{"compound": "V4Co5Sb5", "space_group": "I-4", "method": "DFT-r2SCAN", "calculated band gap [eV]": 0.87}
{"compound": "Li2AgBrCl2", "space_group": "Cmc2_1", "method": "DFT-HSE06", "calculated band gap [eV]": 4.41}